{"compound": "bixbyite In2O3", "space_group": "Ia-3", "system": "Ti–N defect pair (TiIn–NO), charge +3, spin 1/2, on the In site with 6 O at a mean 2.19 Å, about C1 symmetry, nucleus: In with 5 O at 2.12 to 2.17 Å and 1 N at 2.52 Å, 2.52 Å from the atom with the most spin", "method": "HSE06", "remark": "the isotropic part lacks core polarization", "¹¹⁵In isotropic hyperfine constant [MHz]": -22.3, "b(¹¹⁵In) (A∥ = a + 2b) [MHz]": 7.56}
{"compound": "ZB InP", "system": "Si substituting for P (SiP), charge 0, spin 1/2, about Cs symmetry, nucleus: In with 1 Si at 2.55 Å and 3 P at 2.57 Å, 2.55 Å from the atom with the most spin", "method": "HSE06", "remark": "sensitive to the k-mesh; rough, as it's sensitive to the k-mesh; the isotropic part lacks core polarization", "¹¹⁵In isotropic hyperfine constant [MHz]": -81.5, "b(¹¹⁵In) (A∥ = a + 2b) [MHz]": -1.29}